Computed values

According to r²SCAN, YCuSi (P-6m2) has a Bader volume averaged over Y sites of 15.6 Å3, a Bader volume averaged over Cu sites of 18.6 Å3 and a Bader volume averaged over Si sites of 22.3 Å3.
According to r²SCAN, Zr2CuGeSi3 (Cmcm) has a Bader volume averaged over Zr sites of 13.9 Å3, a Bader volume averaged over Cu sites of 12.5 Å3, a Bader volume averaged over Ge sites of 19.1 Å3 and a Bader volume averaged over Si sites of 18.2 Å3.
At the r²SCAN level, Ca3MgAu3 (Cmcm) shows a Bader volume averaged over Ca sites of 15.1 Å3, a Bader volume averaged over Mg sites of 11.2 Å3 and a Bader volume averaged over Au sites of 38.9 Å3.
According to r2SCAN+rVV10, LaIrIn2Bi (P4/mmm) has a Bader volume averaged over La sites of 23.7 Å3, a Bader volume averaged over Ir sites of 25.4 Å3, a Bader volume averaged over In sites of 24.5 Å3 and a Bader volume averaged over Bi sites of 45.3 Å3.
According to r²SCAN, La11Ru3C18 (R-3) has a Bader volume averaged over La sites of 21.9 Å3, a Bader volume averaged over Ru sites of 24.8 Å3 and a Bader volume averaged over C sites of 13.6 Å3.
At the r²SCAN level, LaY3Pd12 (P4/mmm) shows a Bader volume averaged over La sites of 17.9 Å3, a Bader volume averaged over Y sites of 13.3 Å3 and a Bader volume averaged over Pd sites of 18.5 Å3.
At the r2SCAN+rVV10 level, CsLuHgTe3 (Cmcm) shows a Bader volume averaged over Cs sites of 38.7 Å3, a Bader volume averaged over Lu sites of 16.1 Å3, a Bader volume averaged over Hg sites of 26.1 Å3 and a Bader volume averaged over Te sites of 44.7 Å3.
According to r2SCAN+rVV10, K2TlRuCl6 (P-1) has a Bader volume averaged over K sites of 22.5 Å3, a Bader volume averaged over Tl sites of 30.3 Å3, a Bader volume averaged over Ru sites of 13.5 Å3 and a Bader volume averaged over Cl sites of 30.8 Å3.
At the r²SCAN level, BaTeS2O8 (C2/m) shows a Bader volume averaged over Ba sites of 26.1 Å3, a Bader volume averaged over Te sites of 24.7 Å3, a Bader volume averaged over S sites of 3.5 Å3 and a Bader volume averaged over O sites of 14.9 Å3.
At the r²SCAN level, HfTaFe2 (P4/mmm) shows a Bader volume averaged over Hf sites of 13.9 Å3, a Bader volume averaged over Ta sites of 14.8 Å3 and a Bader volume averaged over Fe sites of 15.4 Å3.
According to r²SCAN, Pd6AuBi (Fm-3m) has a Bader volume averaged over Pd sites of 15.8 Å3, a Bader volume averaged over Au sites of 17.9 Å3 and a Bader volume averaged over Bi sites of 17.8 Å3.
At the r2SCAN+U level, AcGeMoO6 (P312) shows a Bader volume averaged over Ac sites of 22.6 Å3, a Bader volume averaged over Ge sites of 6.1 Å3, a Bader volume averaged over Mo sites of 9.5 Å3 and a Bader volume averaged over O sites of 14.2 Å3.
At the r2SCAN+rVV10 level, PtPTe (Pbcn) shows a Bader volume averaged over Pt sites of 22.9 Å3, a Bader volume averaged over P sites of 16.3 Å3 and a Bader volume averaged over Te sites of 29.1 Å3.
According to r2SCAN+rVV10, Rb2DyYTe4 (P2/m) has a Bader volume averaged over Rb sites of 29.6 Å3, a Bader volume averaged over Dy sites of 18.1 Å3, a Bader volume averaged over Y sites of 16.6 Å3 and a Bader volume averaged over Te sites of 49.9 Å3.
According to r2SCAN+rVV10, KTlSiSeS2 (C2/m) has a Bader volume averaged over K sites of 22.2 Å3, a Bader volume averaged over Tl sites of 31.1 Å3, a Bader volume averaged over Si sites of 6.5 Å3, a Bader volume averaged over Se sites of 37.4 Å3 and a Bader volume averaged over S sites of 33.7 Å3.
At the r2SCAN+rVV10 level, GeTe (R-3m) shows a Bader volume averaged over Ge sites of 19.6 Å3 and a Bader volume averaged over Te sites of 37.3 Å3.
At the r²SCAN level, LaCr2C2 (I4/mmm) shows a Bader volume averaged over La sites of 20.3 Å3, a Bader volume averaged over Cr sites of 9.4 Å3 and a Bader volume averaged over C sites of 13.5 Å3.
According to r²SCAN, AmP2O7 (Pca21) has a Bader volume averaged over Am sites of 16.4 Å3, a Bader volume averaged over P sites of 2.8 Å3 and a Bader volume averaged over O sites of 18.0 Å3.
At the r2SCAN+rVV10 level, Pb3Bi2Se6 (R-3m) shows a Bader volume averaged over Pb sites of 25.3 Å3, a Bader volume averaged over Bi sites of 24.8 Å3 and a Bader volume averaged over Se sites of 32.1 Å3.
At the r²SCAN level, SrGaF5 (I4/m) shows a Bader volume averaged over Sr sites of 17.3 Å3, a Bader volume averaged over Ga sites of 6.3 Å3 and a Bader volume averaged over F sites of 14.3 Å3.
According to r²SCAN, CrRh5As (P4/mmm) has a Bader volume averaged over Cr sites of 9.6 Å3, a Bader volume averaged over Rh sites of 15.5 Å3 and a Bader volume averaged over As sites of 13.6 Å3.
According to r²SCAN, CsFePaN3 (P21/m) has a Bader volume averaged over Cs sites of 36.2 Å3, a Bader volume averaged over Fe sites of 11.4 Å3, a Bader volume averaged over Pa sites of 18.5 Å3 and a Bader volume averaged over N sites of 17.0 Å3.
At the r²SCAN level, IrPt2Cu (Cmmm) shows a Bader volume averaged over Ir sites of 15.0 Å3, a Bader volume averaged over Pt sites of 15.8 Å3 and a Bader volume averaged over Cu sites of 10.1 Å3.
At the r²SCAN level, FeNiAs (Pm) shows a Bader volume averaged over Fe sites of 11.0 Å3, a Bader volume averaged over Ni sites of 11.2 Å3 and a Bader volume averaged over As sites of 16.3 Å3.
According to r²SCAN, SrB12Cl12 (P31c) has a Bader volume averaged over Sr sites of 21.7 Å3, a Bader volume averaged over B sites of 5.7 Å3 and a Bader volume averaged over Cl sites of 31.0 Å3.
At the r2SCAN+U level, Cd2Cr2O7 (P-1) shows a Bader volume averaged over Cd sites of 14.6 Å3, a Bader volume averaged over Cr sites of 7.4 Å3 and a Bader volume averaged over O sites of 13.9 Å3.
At the r2SCAN+U level, Co2FeGeO6 (R3) shows a Bader volume averaged over Co sites of 8.1 Å3, a Bader volume averaged over Fe sites of 7.8 Å3, a Bader volume averaged over Ge sites of 6.1 Å3 and a Bader volume averaged over O sites of 11.0 Å3.
According to r²SCAN, NaNb3Te4O16 (P21/m) has a Bader volume averaged over Na sites of 9.0 Å3, a Bader volume averaged over Nb sites of 9.0 Å3, a Bader volume averaged over Te sites of 17.4 Å3 and a Bader volume averaged over O sites of 14.7 Å3.
According to r²SCAN, Hf2Co3Al (P63/mmc) has a Bader volume averaged over Hf sites of 13.7 Å3, a Bader volume averaged over Co sites of 16.2 Å3 and a Bader volume averaged over Al sites of 7.2 Å3.
At the r2SCAN+rVV10 level, C15H13ClNO2PSe (P-1) shows a Bader volume averaged over Cl sites of 30.8 Å3.
According to r²SCAN, ordered Ta0.4375Nb0.5625 (Pm-3m) has a Bader volume averaged over Ta sites of 18.9 Å3 and a Bader volume averaged over Nb sites of 17.4 Å3.
According to r²SCAN, VAlB4 (Immm) has a Bader volume averaged over V sites of 8.6 Å3, a Bader volume averaged over Al sites of 3.9 Å3 and a Bader volume averaged over B sites of 9.1 Å3.